Simulation summary

crystal & space group & system & functional & nearest-neighbour distance of Cu in the bulk, charge state +1 [angstrom] & Löwdin atomic charge on Cu in the bulk (q = +1) [e] \\
\hline
AlSb & F-43m & interstitial Cu at the core of the 30° Shockley partial dislocation with Al core atoms, Burgers vector 1/6⟨112⟩, line along ⟨110⟩, glide plane (111), core structure: glide set, with its core atoms paired along the line, one defect per 17.5 Å of line & r2SCAN & 2.62 & 0.74 \\